crystal & case & method & remark & result \\
\hline
(2,4-dimethylpentadienyl)(ethylcyclopentadienyl)ruthenium adsorbed on amorphous Si3N4 with 4.3 NH2 and 4.3 NH per nm² & coverage 0.86 per nm², intact & RPBE-D3//r²SCAN+rVV10 & not checked against measurements; one small patch, and a learned potential made the glass; the surface is metastable, as it has a lower form & adsorption energy E_ads (negative = exothermic) -0.95 eV \\
180-degree domain wall lying in (010) in ferroelectric Pca21 Hf0.5Zr0.5O2 & with the tetragonal pattern reversed and the polar layers in register, which is locally Pbca, cations ordered in planes that alternate along c, at +1% biaxial strain across the polar axis & LDA on r²SCAN+rVV10 geometries & not checked against measurements & DW energy -18.1 mJ/m²; wall-migration barrier for the entire wall advancing one step, each O staying in its own cation tetrahedron 572.0 mJ/m² \\
amorphous InGaZnO4 (cooled at 3 K/ps) & Zn atom (bonded to 5 O; 2.59 Å from the defect) at interstitial H (charge -1; as a hydroxyl; nearest metals Zn at 2.3 Å, Zn at 2.6 Å, Zn at 2.6 Å, In at 2.7 Å and Zn at 2.9 Å) & DFT (r2SCAN) & such values missed their lab check; a learned potential made the glass; metals trap two of the electrons, and in HSE06 such forms are almost never as stable as charge +1; includes a lasting rearrangement of the glass & C_Q(⁶⁷Zn) 7.1 MHz; asymmetry parameter η of the electric field gradient tensor 0.21 \\
otherwise clean GaN(10-10) under −3.0% in-plane strain & reaction NH3(g) + CH3* → NH2* + CH4(g) (exchange with a surface group; the molecule's H atom bonds to the surface group's C atom, and the rest of the molecule stays on the surface) at a surface Ga atom, N-H at a neighbouring site, 1.24 nm² periodic surface cell & r²SCAN+rVV10 & - & transition-state interatomic distance of the H–C bond made in the reaction 1.25 Å; d(N–H) at the TS (bond cleaved) 1.60 Å; d(Ga–C) at the TS (bond cleaved) 2.23 Å; lower bound on the imaginary frequency of the transition state 641 cm-1 \\
RuH2(PF3)3(a) → RuH(PF3)3(a) + H(a) on the (110) face of CsCl-prototype RuSi terminated by both Ru and Si & - & rev-vdW-DF2 & this method missed its lab check & forward barrier Ea,fwd, referenced to the adsorbed reactant 0.36 eV \\
bare Ru(0001) & reaction Hf(NEtMe)4 → C12H31HfN4* + H* (by C-H scission; Hf(NEtMe)4 = tetrakis(ethylmethylamido)hafnium) at a full inhibitor layer of bis(dimethylamino)dimethylsilane (bound by SiMe2(NMe2)2 → SiC6H17N2* + ½ H2; 1.9 per nm²), 1.57 nm² cell, gas at 10 Pa & transition-state theory on rev-vdW-DF2//r²SCAN+rVV10 & not checked against measurements; assumes that the H is carried off; the inhibitors move aside, over an unknown barrier; with estimated vibrations & log10(net TOF / s⁻¹) at 150 °C, without competing reactions -13.3; log10(net TOF / s⁻¹) at 250 °C, without competing reactions -12.1; log10(net TOF / s⁻¹) at 350 °C, without competing reactions -11.2 \\
the gas-phase dissociative electron attachment e⁻ + As(SH)3 → As(SH)2 + SH⁻ & - & ωB97M-V//ωB97X-D3(BJ) & not checked against measurements & reaction threshold energy from thermochemistry at 0 K 0.17 eV \\
reaction MoI4(g) + 2 H2O(g) → Mo(s) + O2(g) + 4 HI(g) & - & rev-vdW-DF2 & this method missed its lab check, putting depositions too far uphill & ΔEel for the reaction 5.79 eV; Gibbs reaction energy at 200 °C, all gases at 1 bar each 4.18 eV; Gibbs reaction energy at 300 °C, all gases at 1 bar each 3.95 eV; Gibbs reaction energy at 400 °C, all gases at 1 bar each 3.71 eV \\